DFT results

substitutional N on a threefold-coordinated Si site with three Si neighbors near the SiO₂/Si(001) interface, distance from interface 2 into the Si: 0.8 Å
functional: r²SCAN
remark: one site in one model; not checked against measurements
passivation reaction energy (negative if exothermic) exchanging atoms with N2 molecules and Si (Fermi level at mid-gap of Si): -0.70 eV